DFT results

formula & case & method & remark & result \\
\hline
methylated amorphous SiO2 (a model of SiOCH), with 2.8 Si-CH3 and 1.4 OH per nm², carrying the product of O-H* + Mo(cht)(CO)3 → O-Mo(CO)3(cht·H)* & reaction Mo(CO)3(cht·H)* + H2 → Mo(CO)2(cht·H)(H2)* + CO, 1.45 nm² cell & HSE06-D3(BJ)//r2SCAN+rVV10 & not checked against measurements; an unconfirmed saddle; one patch of a glass that a learned potential made; the ligand could probably leave far faster unaided; the precursor's own reaction is doubtful; the slab may have a lower form & energy barrier with respect to the adsorbed state 0.81 eV; ETS relative to the separated reactants 0.72 eV \\
hydroxylated (0001) surface of hexagonal La2O3 with 10.0 OH groups per nm² & reaction O-H* + Ru(EtCp)2 → O-Ru(EtCp)* + EtCpH (Ru(EtCp)2 = bis(ethylcyclopentadienyl)ruthenium) at a full inhibitor layer of butanethiol (bound by BuSH + OH* → C4H9S* + H2O; 5.8 per nm²), 1.20 nm² cell, gas at 10 Pa & transition-state theory on optB88-vdW//r2SCAN+rVV10 & not checked against measurements; crowded by its periodic images; from a constrained structure, not a true saddle; the slab has a lower form; the surface has many forms, and lower ones may exist; with estimated vibrations & log10 of the first-order rate constant for reaction of the adsorbed species, in s⁻¹, at 250 °C -108.7 \\
bare (110) face of tungsten & tricarbonyl(cycloheptatriene)molybdenum adsorbed on a full inhibitor layer of butanethiol (bound by BuSH → C4H9S* + ½ H2; 6.1 per nm²), less one molecule per cell,, 1.48 nm² cell & rev-vdW-DF2//r2SCAN+rVV10 & not checked against measurements; it binds more strongly between the inhibitors; the reference layer relaxed to a lower form & non-dissociative adsorption energy (negative if bound) -0.62 eV \\
bare cubic-phase TaN(100) with a distortion & reaction MoO2Cl2 → MoOCl2* + O* at a full inhibitor layer of aniline (bound by aniline → C6H6N* + ½ H2; 3.9 per nm²), 1.54 nm² cell & rev-vdW-DF2//r2SCAN+rVV10 & not checked against measurements; from a constrained structure, not a true saddle; its electronic state is in doubt; other bonds change too; the adsorbed precursor is ionized, so this holds only at about one per cell; the ideal slab's distortion is peculiar to this cell & energy barrier with respect to the adsorbed state 0.40 eV \\